Crystal & Space group & System & Theory & Result \\
\hline
monoclinic In$_2$GaAlO$_6$ & Cm, monoclinic & (001)-plane biaxial strain: +3% & MACE-MPA-0 (machine-learned potential) & E$_{strain}$ 10.61 meV atom⁻¹; mean in-plane stress (negative in compression) 4.025 GPa \\
hexagonal cesium magnesium tribromide & P6$_3$/mmc, hexagonal & lattice fixed to that of CsCdBr$_3$ & PBEsol & theoretical VBM–CBM gap 3.97 eV \\
tetragonal ZrZn$_2$Al & P4/mmm, tetragonal & - & MACE-MPA-0 (machine-learned potential) & isotropic shear modulus μ (Hill approximation) 77.92 GPa; Hill-averaged Young's modulus 192.3 GPa; elastic stiffness coefficient c$_{11}$ 205.7 GPa; elastic stiffness coefficient c$_{12}$ 82.57 GPa; elastic stiffness coefficient c$_{13}$ 77.85 GPa; elastic stiffness coefficient c$_{33}$ 195.8 GPa \\
PdAu5Al6 & C2/m & - & PBEsol & crystal density 10.67 g/cm³; average distance from each atom to its closest neighbor 2.608 Å; unit-cell parameter a 10.24 Å; unit-cell parameter b 5.761 Å; c-axis lattice parameter 7.130 Å; lattice angle β of the conventional cell 112.0 degrees \\
cubic Ba$_2$PSbS$_6$ & Fm-3m, cubic & - & revPBE+D3(BJ) & DOS within ~0.2 eV of E$_F$ 0.456 states/eV per atom \\
tetragonal Ba$_8$As$_4$OH$_2$ & I4/mmm, tetragonal & -0.5% uniaxial deformation along [001] & PBEsol & theoretical VBM–CBM gap 0.56 eV \\
monoclinic SnSi$_6$Ge$_7$ & C2, monoclinic & (100)-plane biaxial strain: +1% & GFN1-xTB (tight binding) & theoretical minimum direct energy gap 0.600 eV \\
tetragonal Ba$_2$MnTeO$_6$ & I4/mmm, tetragonal & - & r2SCAN & theoretical lowest unoccupied minus highest occupied band energy on the Brillouin-zone sampling grid (can exceed the band gap, 0 if smaller than 0.1 eV) 0.80 eV \\